{"compound": "trigonal titanous chloride", "space_group": "P-31m", "method": "DFT (LDA)", "formation energy per atom [eV/atom]": -1.9, "experimental value": "TiCl3 (phase not stated): formation enthalpy = -1.868 eV/atom (298 K, reduction equilibria)"}
{"compound": "Sm2Co2In", "space_group": "Pbam", "method": "DFT-PBE", "formation energy per atom [eV/atom]": -0.2}
{"compound": "tetragonal In3P2Sb", "space_group": "I-4m2", "method": "WC", "formation energy per atom [eV/atom]": -0.1}
{"compound": "BiAlO3", "space_group": "P4mm", "method": "MACE-MPA-0 (machine-learned potential)", "formation energy per atom [eV/atom]": -2.2}